According to DFT-r2SCAN, a Zn atom (bonded to 4 O; 3.60 Å from the defect) at an O vacancy with one H 2.9 Å away (charge -1; as H on metal; the missing O was bonded to 4 Zn; the metals nearest to the vacant site are Zn at 1.1 Å, Zn at 1.6 Å, Zn at 2.2 Å, Zn at 3.2 Å and Zn at 3.3 Å) in In-Ga-Zn oxide (amorphous, 1:1:4 metal atomic ratio) (remark: not checked against measurements; a learned potential made the glass; metals trap two of the electrons, and in HSE06 such forms are almost never as stable as charge +1; includes a lasting rearrangement of the glass; without the cell's charged background, about 0.2 eV higher per unit of positive charge; with the core hole its sign may differ) has an initial-state Zn 1s binding-energy shift (relative to its element's mean in the defect-free film) of 0.59 eV and an initial-state Zn 1s binding-energy shift (relative to the same atom without the defect) of 0.48 eV.
At the RPBE-D3//r2SCAN+rVV10 level, acetic acid adsorbed on bare monoclinic ZrO2(001) (molecularly adsorbed at 0.93 per nm²) (remark: the surface is metastable, as it has a lower form; a bond of the surface opens) shows an adsorption energy (negative if bound) of -1.76 eV.
According to LAK on r2SCAN geometries, an O atom (bonded to 1 Ga and 3 Zn; 3.93 Å from the defect) at interstitial H (charge -1; as H on metal; nearest metals Zn at 1.6 Å, Zn at 1.8 Å, Zn at 3.0 Å, Zn at 3.0 Å and Zn at 3.2 Å) in amorphous Ga-Zn-O with Ga:Zn = 1:5 (remark: such values missed their lab check; a learned potential made the glass; usually not the lowest form at this charge; the sign means little, as η is near 1) has a quadrupole coupling C_Q of ¹⁷O of -2.39 MHz.
At the DFT-HSE06 level, an O vacancy in amorphous Ga-Sn-Zn oxide (Ga:Sn:Zn = 1:2:4) (12 sampled sites that can trap electrons, Fermi level at the conduction band minimum) (remark: a learned potential made the glass; not checked against measurements) shows a share of sites whose stable charge is 0 of 58 % and a share of sites whose stable charge is +2 of 42 %.
According to optB88-vdW//rev-vdW-DF2, the reaction HI* → H* + I* on Al/Co-terminated CoAl(110) precovered with 3.3 I per nm² (cell cross-section 0.91 nm^2) (remark: the same calculation in rev-vdW-DF2 missed its lab check on clean surfaces' barriers; the saddle is mainly another motion than the bond's breaking) has an activation barrier from the adsorbed reactant of 0.02 eV and a reverse activation barrier from the separately adsorbed products of 2.41 eV.
According to optB86b-vdW on r2SCAN geometries, Fe in solid solution in TiSi [Pnma] (chemical potentials bounded by the elemental phases or spontaneous vacancy formation, competing compounds not considered) (remark: not checked against measurements) has an equilibrium activation energy of diffusion as an interstitial, from its most stable site (Ti-rich) of 3.52 eV and an equilibrium activation energy of diffusion as an interstitial, from its most stable site (Si-rich) of 2.83 eV.
At the DFT (LDA) level, a bilayer of H-MoSTe (S-Mo-Te from the bottom) in AbA CbC stacking (stacking sequence read from the bottom up, capital letters denote anions) (remark: not checked against measurements; rough, as the gap is nearly or fully closed) shows an energy relative to AbA BaB stacking of 37.67 meV per unit cell, an interlayer spacing between the facing atomic planes of 3.212 Å, an electrostatic potential step (vacuum above minus below) of 2435.6 mV, an interlayer shear mode of rigid layers of 12.7 cm-1 and an interlayer breathing mode of rigid layers of 26.6 cm-1.
According to r2SCAN+rVV10, the etch step COF2(g) → COF (on 1 N) + F (on 1 Si) (COF2 breaking its C-F bond) on clean β-Si3N4(10-10) surface (supercell cross-section 1.32 nm²) has a highest occupied level of the slab (before the step, relative to vacuum) of -5.13 eV, a lowest unoccupied level of the slab (before the step, relative to vacuum) of -3.27 eV and a change in the cell's outward dipole (at the transition state, from the surface before the step) of 0.44 e Å.
According to LC-ωPBE-D3(BJ)/SMD//B3LYP-D4, Ge–O bond cleavage of the Ge(GeH3)3–OGeH3 cluster (native GeOx model) by HF in water (associative attack at 1 molar etchant, with 3 more water molecules included explicitly) (remark: this method missed its lab check; the change with temperature is unreliable; rough, as its top isn't a saddle) has a log10 of the Eyring rate per bond in s⁻¹ (80 °C, 1 mol/L of etchant) of 2.1.
According to DFT-HSE06, a Ga dangling bond (backed by three N) near the interface of SiO2 on the polar faces of GaN (0.7 Å into the GaN from interface 1, the Ga face, (0001), of GaN against SiO2, total charge 0, reaction: among the atoms of Ga-H + HF, a step that breaks Ga-H and F-H and forms Ga-F, Ga-H and H-H) (remark: one path at one site in one model; an end point may not be fully relaxed; the path dips below its start; the path dips below its end; not checked against measurements) has a reaction energy (final less initial state) of 0.16 eV.
At the DFT-r2SCAN level, InGaZnO4 (R3m) with W on 4% of the Ga sites (4.9×10²⁰ cm⁻³) (crystal with Ga and Zn in separate layers, periodic array of neutral dopants, at the undoped r2SCAN lattice, site symmetry 3m, no spin-orbit coupling) (remark: not checked against measurements; another form is close in energy, and other methods may prefer it) shows a mean energy of the lowest majority-spin W d level in the conduction band (above the valence band edge) of 2.34 eV, a bottom of the lowest majority-spin W d level in the conduction band (above the valence band edge) of 2.33 eV, a top of the lowest majority-spin W d level in the conduction band (above the valence band edge) of 2.34 eV, a filling of the lowest majority-spin W d level in the conduction band of 100 % and a share on W of the lowest majority-spin W d level in the conduction band of 71 %.
According to r2SCAN+rVV10, a single Mn adatom on Ir(110) (remark: this method missed its lab check on barriers; the program warned about an electronic state; the slab's magnetism may be an artefact) has a hopping diffusion barrier in the easiest direction of 0.434 eV.
According to DFT-PBEsol, In diffusion along the coincidence interface of Cu(111) with N-terminated TiN(111) (matched at 4:3 surface cells, rotated by 30°, TiN strained by -2.4% and -2.4%) (remark: the same calculation in r2SCAN missed its lab check; an idealized interface) has an energy of the substitutional In above the most stable state of In there of 0.00 eV and an energy of the pair of substitutional In and a vacancy on Cu sites above the most stable state of In there of 0.12 eV.
According to transition-state theory with Eckart tunneling on PBE0-D3(BJ)//ωB97X-D3(BJ), the gas-phase protolysis Ni(EtCp)2 + HI → Ni(EtCp)I + EtCpH (EtCpH: 1-ethylcyclopentadiene) (remark: the same calculation in ωB97M-V missed its lab check on rates) has a log10 of the rate constant in cm³ molecule⁻¹ s⁻¹ (100 °C, high-pressure limit) of -18.2, a log10 of the rate constant in cm³ molecule⁻¹ s⁻¹ (200 °C, high-pressure limit) of -17.3, a log10 of the rate constant in cm³ molecule⁻¹ s⁻¹ (300 °C, high-pressure limit) of -16.7 and a log10 of the rate constant in cm³ molecule⁻¹ s⁻¹ (400 °C, high-pressure limit) of -16.3.
At the binary-encounter-Bethe (BEB) theory on G0W0 levels//ωB97X-D3(BJ) level, gaseous COBr (name: bromooxocarbon) (remark: not checked against measurements) shows an electron-impact ionization rate coefficient (Maxwellian electrons, kT = 2 eV) of 1.6e-16 m³/s, an electron-impact ionization rate coefficient (Maxwellian electrons, kT = 3 eV) of 1.4e-15 m³/s, an electron-impact ionization rate coefficient (Maxwellian electrons, kT = 5 eV) of 9.5e-15 m³/s and an electron-impact ionization rate coefficient (Maxwellian electrons, kT = 10 eV) of 5e-14 m³/s.
According to r2SCAN on HSE06 geometries, the aluminum-chlorine pair (Al_{Si}–Cl_{C}) in 4H-SiC (4H polytype, charge -1, spin 1/2, on the hexagonal site of C and the quasi-cubic site of Si, about C1 symmetry, nucleus: Si with 4 C at 1.88 to 1.90 Å and 1 Si at 2.63 Å, 2.63 Å from the atom with the most spin) has a net spin on the atom (in its Voronoi cell) of 0.056 electrons.
According to DFT-r2SCAN, hydrogen interstitial (H_i) in amorphous In-W oxide with In:W = 14:1 (mean of the samples) (remark: a learned potential made the glass; not checked against measurements; the RPA puts such levels lower in energy; single trapped electrons weren't searched, and may be lower in hybrids; some of its traps are shallow in r2SCAN, and may ionise in a larger cell) has a transition level below conduction band (+1/-1, between each charge's most stable site) of -0.99 eV.
At the LAK on r2SCAN geometries level, an H atom (neighbours Ga at 1.63 Å (which has 3 O), Zn at 1.83 Å (4 O); nearest O at 2.59 and 2.61 Å) at an O vacancy holding one H (charge -1; as H on metal; the missing O was bonded to 1 In, 1 Ga and 1 Zn; nearest metals Zn at 1.9 Å, Ga at 1.9 Å, In at 2.2 Å, Ga at 3.2 Å and In at 3.7 Å) in amorphous In-Ga-Zn oxide (In:Ga:Zn = 3:2:1) (remark: such values missed their lab check, which had only other elements; a learned potential made the glass; metals trap two of the electrons, and in HSE06 such forms are almost never as stable as charge +1) shows a quadrupole coupling C_Q of ²H of 0.077 MHz and a field-gradient asymmetry η of 0.10.
According to harmonic transition-state theory on optB88-vdW//rev-vdW-DF2, the reaction Si2H6* + F* → SiH3SiH2* + HF* on Ru/Si-terminated CsCl-type RuSi(110) precovered with 12.3 F per nm² (cell cross-section 0.97 nm^2) (remark: the same calculation in rev-vdW-DF2 missed its lab check on clean surfaces' barriers; the surface itself rearranges; the layer rearranges into a lower form than its reference; a pose with a barely broken bond is lower; an adsorbate has partly split; an adsorbed state may be short-lived; the layer has a lower arrangement that the search missed; may include a further rebuilding of the surface; only an estimate, as no saddle converged) has a log10 of the backward rate constant in s⁻¹ (300 °C, per site at unit coverages) of 5.7.
At the HSE06 on r2SCAN geometries level, an O atom (bonded to 1 Ga and 2 Zn; 2.47 Å from the defect) at interstitial H (charge -1; as H on metal; nearest metals Zn at 1.6 Å, Zn at 1.7 Å, Zn at 2.0 Å, Zn at 2.7 Å and Zn at 3.4 Å) in amorphous Ga-Zn-O with Ga:Zn = 1:2 (remark: such values missed their lab check; a learned potential made the glass; usually not the lowest form at this charge) shows a quadrupole coupling C_Q of ¹⁷O of 5.00 MHz.
According to RPBE on r2SCAN geometries, Sc migration by the vacancy mechanism in Ru2Al3 [I4/mmm] (on Al's site, paired with a vacancy of Al) (remark: not checked against measurements; an upper bound; activation energies built on it missed their lab check) has a migration barrier (within the (001) plane) of 1.14 eV, a upper bound on the migration barrier (in all three dimensions) of 3.35 eV and a top of the highest hop in which the guest moves (above the lowest guest-vacancy pair) of 0.61 eV.
At the HSE06 ΔSCF on r2SCAN+rVV10 geometries level, a C atom (in a molecule with no bond to the surface; bonded to 3 H and C) of intact adsorbed EtCOOH on Si(100)-(2×1) with one OH and one H coadsorbed on each dimer in a non-alternating arrangement along the row (0.85 nm⁻² coverage) (remark: the surface is metastable, as it has a lower form; at best metastable, as a reacted form is lower) shows a core-level C 1s binding energy (from the vacuum level of the adsorbate-free surface, calibrated to one measured line) of 289.96 eV.
According to LAK with a full core hole on r2SCAN geometries, an O atom (neighbours Ga at 1.88 Å (which has 4 O), In at 2.04 Å (4 O), In at 2.19 Å (4 O); 3.09 Å from the defect) at an O vacancy (charge +2; the missing O was bonded to 1 In, 1 Ga and 1 Zn; nearest metals In at 2.4 Å, Zn at 2.5 Å, Ga at 3.0 Å, Ga at 3.4 Å and Zn at 3.8 Å) in reduced-density amorphous InGaZnO4 (ρ = 4.75 g cm⁻³) (spectral broadening 1 eV, measured ZnO peak used as the energy calibration standard) (remark: not checked against measurements; a learned potential made the glass; includes a lasting rearrangement of the glass) has a peak cross-section of the O K-edge absorption (1st of 2 peaks) of 0.95 Mb and a peak cross-section of the O K-edge absorption (2nd of 2 peaks) of 0.59 Mb.
At the RPBE + harmonic transition-state theory on rescaled rev-vdW-DF2 geometries and vibrations level, outward diffusion of H at the ferromagnetic Ni(111) surface (the most weakly bound atom of an adsorbed layer of 14.7 H atoms/nm² (7 per cell), with the others left on the surface, from its most stable site up to 2.15 Å deep to that on the surface, no tunneling) (remark: not checked against measurements; the saddle leads to a state with another adatom moved) shows a log10 of the rate constant in s⁻¹ (200 °C) of 10.6, a log10 of the rate constant in s⁻¹ (300 °C) of 11.0 and a log10 of the rate constant in s⁻¹ (400 °C) of 11.3.